formula  symmetry  case  method  computed band gap [eV]
monoclinic CsCl2 (010)  C2/m, monoclinic  7.1 Å film  HSE06 hybrid DFT  2.23